Calculated properties

Within HSE06, a regular Al atom (as a self-trapping site) near the interface of amorphous Al2O3 on amorphous InGaZn4O7 (2.2 Å into the amorphous Al2O3 from interface 2, at a site bonded to 4 O) (remark: one site in one model; shallow levels aren't counted) is found to have a lowest-formation-energy charge state across the whole amorphous InGaZn4O7 band gap of 0.00 e.